Simulation summary

hybrid DFT (HSE06) predicts that a Sn$_2$GaIn$_6$(1 0 0) slab (space group C2/m) (18.6 Å film) (remark: doubtful) has an electronic density of states near the Fermi level (within about 0.2 eV) of 0.416 states/eV per atom.

TASK gives NiPt$_5$Ge$_3$ (space group Amm2) an electronic density of states near the Fermi level (within about 0.2 eV) of 0.243 states/eV per atom.

DFT (PBEsol) predicts that a (10$\bar{1}$0) slab of AlPdGd (about 12 Å thick, with Lu for the outermost Gd) has an electronic density of states near the Fermi level (within about 0.2 eV) of 0.736 states/eV per atom, a spin polarization around the Fermi energy of 2.33 % and a largest atomic spin magnetic moment of 6.999 Bohr magnetons.

DFT (r2SCAN) predicts that the (110) surface of MgRhSb (space group F-43m) (10.9 Å film) has an electronic density of states near the Fermi level (within about 0.2 eV) of 0.662 states/eV per atom.